Simulation summary

- Al3Ti (space group I4/mmm), point defect Ag_Al, lowest-energy inequivalent site, rich limits bounded by the elemental phases or spontaneous vacancy formation, competing compounds not considered: PBEsol on r2SCAN geometries (remark: not checked against measurements) dissolution energy of Ag from bulk Ag (Ti-rich) 0.35 eV, dissolution energy of Ag from bulk Ag (Al-rich) 0.89 eV